First-principles data

ZnTe (zinc telluride), (10-10) thin film, roughly 7 angstroms thick by HSE06@PBE => ionization potential 5.65 eV
orthorhombic palladium monogermanide, neutral Pd monovacancy (V(Pd)), Ge-rich environment, 32 atoms per supercell by r2SCAN (remark: doubtful: it includes the strain energy of another functional's geometry) => defect formation energy 0.75 eV